Simulation summary

Sn2GeSiO8 (space group P-1); PBEsol+D3; mixing energy relative to Ge3SiO8 and Sn3SiO8 in the C2/m structure 9.614 meV/atom
SnGe2SiO8 (space group P-1); DFT (PBE) (remark: doubtful: it includes the strain energy of another functional's geometry); mixing energy relative to Ge3SiO8 and Sn3SiO8 in the C2/m structure 25.64 meV/atom